At the B3LYP-D4/C-PCM with no outer waters level, aqueous [Mn(H2O)6]²⁺ (octahedral, sextet) shows a shortest Mn–Ow bond distance of 2.210 Å and a longest Mn–O(aqua) distance of 2.215 Å.

According to r2SCAN+rVV10, a surface Al atom (bonded to 3 O, and to F of the adsorbate; 0.2 Å above the adsorbate-free surface's top heavy atom) beside intact adsorbed hexafluorobutadiene on bare α-Al2O3(0001) (coverage 0.73 per nm²) has a distance from Al to its nearest bonded O neighbour of 1.70 Å, a largest bond length d(Al–O) of 1.71 Å and a r(Al_surf–F_ads) of 1.92 Å.

At the PBE0-D3(BJ)//ωB97X-D3(BJ) level, the gas-phase ion-pair formation e⁻ + GaMeEt → GaMe⁺ + C2H5⁻ + e⁻ (remark: not checked against measurements) shows a thermochemical threshold Eth(0 K) of 9.34 eV.

At the ωB97M-V//ωB97X-D3(BJ) level, the gas-phase dissociation SiH2(NHtBu)2 → SiH2(NHtBu) + NHtBu (remark: not checked against measurements) shows a bond strength (BDE, 0 K) of 4.36 eV.

According to scalar-relativistic r2SCAN, an isolated system of two neutral tantalum atoms (lowest electronic state found, head-on collision, by centre-of-mass energy) (remark: not checked against measurements; lacks spin-orbit coupling, which matters here) has a closest-approach distance at 1 eV of 1.743 Å, a closest-approach distance at 3 eV of 1.689 Å, a closest-approach distance at 10 eV of 1.569 Å, a closest-approach distance at 30 eV of 1.402 Å and a closest-approach distance at 100 eV of 1.180 Å.

At the r2SCAN+rVV10//rev-vdW-DF2 level, the elementary step MoO₂I₂* + H* → MoO₂I* + HI* on Mo(321) (remark: the same calculation in rev-vdW-DF2 missed its lab check; only an estimate, as no saddle converged; the top lies below the separated reactants or products) shows an activation energy relative to the separately adsorbed reactants of 2.28 eV.

At the transition-state theory with Eckart tunneling on ωB97M-V//ωB97X-D3(BJ) level, the gas-phase protolysis Pt(CH3)2(cod) + HI → Pt(CH3)(cod)I + CH4 (cod: 1,5-cyclooctadiene) (remark: this method missed its lab check on rates) shows a log10 of the per-collision reaction probability at 100 °C in the high-pressure limit of -8.1, a log10 of the per-collision reaction probability at 200 °C in the high-pressure limit of -7.4, a log10 of the per-collision reaction probability at 300 °C in the high-pressure limit of -6.9 and a log10 of the per-collision reaction probability at 400 °C in the high-pressure limit of -6.6.

According to optB88-vdW//r2SCAN+rVV10, Hf(NO3)4 adsorbed on a full inhibitor layer of (dimethylamino)trimethylsilane (bound by SiMe3(NMe2) → SiC5H14N* + ½ H2; 1.9 per nm²), less one molecule per cell, on bare Ru(0001) slab (1.57 nm² cell) (remark: not checked against measurements) has a molecular adsorption energy (negative if bound) of -2.53 eV.

According to r2SCAN+rVV10, a surface Ru atom (bonded to 6 Al and 4 Ru, and to N of the adsorbate; 0.1 Å above the adsorbate-free surface's top heavy atom) beside reacted NO (split into N (on Al and Ru) and O (on Al and Ru)) on clean RuAl(110) surface (coverage 1.00 per nm²) (remark: other products may be lower) has a distance from Ru to its nearest bonded Al neighbour of 2.59 Å, a largest bond length d(Ru–Al) of 2.69 Å, a d_min(Ru–Ru) of 2.89 Å, an upper end of the Ru–Ru bond-length range of 2.99 Å and a r(Ru_surf–N_ads) of 1.83 Å.

According to optB88-vdW//rev-vdW-DF2, TiN(100), N/Ti-terminated: NHNH* → 2 NH* (remark: not checked against measurements) has a reaction energy with each species adsorbed separately of -0.16 eV.

According to GGA-PBEsol, Al on Pt's site in Pt in Fm-3m (remark: this method missed its lab check) has a one third of the trace of the isotropic elastic dipole tensor, Tr(P)/3 (positive if the defect expands the lattice) of -3.0 eV.

According to HSE06, amorphous indium gallium zinc oxide with In:Ga:Zn = 4:1:1 (remark: a learned potential made the glass; not checked against measurements) has a mean electron effective mass, me* of 0.235 mₑ.

According to optB88-vdW//rev-vdW-DF2, the surface reaction MoO(NH₂)Cl₂(ads) → MoOCl₂(ads) + NH₂(ads) on Mo/N-terminated β-Mo₂N(001) (remark: the same calculation in rev-vdW-DF2 missed its lab check) has an Ea from the adsorbed reactant of 1.20 eV.

According to RPBE//r2SCAN+rVV10, the removal of one surface atom as WF4(g) on initially bare W(110), after adsorbing 21.2 F per nm² (0.85 nm² cell) (remark: not checked against measurements; a rebuilt layer, which a real surface needn't reach; an upper bound) has an E_removal (easiest site found, any ligands from the surface) of 2.09 eV.

At the transition-state theory on HSE06-D3(BJ)//r2SCAN+rVV10 level, the reaction N-H* + SiMe3(NMe2) → N-SiMe3* + HNMe2 (SiMe3(NMe2) = (dimethylamino)trimethylsilane) on amorphous Si3N4 with 4.3 F and 4.3 NH per nm² (1.16 nm² cell, gas at 10 Pa) (remark: r2SCAN+rVV10 missed its lab check on sticking probabilities; its edge-sharing tetrahedra may be unusually reactive; one patch of a glass that a learned potential made; the slab has a lower form) shows an Ea(from adsorbed state, 250 °C) in the Arrhenius rate law of 1.21 eV, a log10 of the forward rate constant from the adsorbed state (s⁻¹) at 250 °C of 0.1, a decadic logarithm of the reverse reaction rate constant, k in s⁻¹, at 250 °C of -3.8 and a log10 of the reactive sticking probability at 250 °C of -10.9.

At the r2SCAN+rVV10 level, aniline adsorbed on SiC (4H polytype, (0001) surface, one OH bound to each top Si) (0.98 nm² cell) (remark: not checked against measurements; on the hexagonally stacked one of this polytype's two terraces) shows a molecular adsorption energy (negative if bound) of -0.64 eV.